DFT results

Q: What does DFT-HSE06 give for a Ti_i center in cubic ZnS?
A: The distance from the Ti atom to its nearest neighbour, S (charge +4) is 2.24 Å, the distance from the Ti atom to its nearest neighbour, S (charge +3) is 2.31 Å, the distance from the Ti atom to its nearest neighbour, S (charge +2) is 2.59 Å and the distance from the Ti atom to its nearest neighbour, Zn (charge +1) is 2.58 Å.